Ar diffusion along the Rh(111)/Ti-terminated TiN(111) coincidence interface, domain-matched at 16:13 surface unit cells, 13.9° twist, TiN carrying strains of -0.4% and -0.4% by DFT (PBEsol) (remark: the same calculation in r2SCAN missed its lab check; an idealized interface) => energy of Ar in the substitutional position above its ground-state configuration there 0.00 eV, excess energy of the Ar_Rh–V_Rh defect complex over the most favorable Ar state there 0.50 eV